{"compound": "In2 Mg1 Sr8", "space_group": "Immm, no. 71", "method": "r²SCAN", "unit-cell edge length a [Å]": 5.736, "unit-cell parameter b [Å]": 9.755, "cell parameter along the c axis [Å]": 16.49, "ρ [g/cm^3]": 3.437, "average nearest-neighbor distance ⟨d_NN⟩ [Å]": 3.583, "minimum interatomic distance [Å]": 3.464}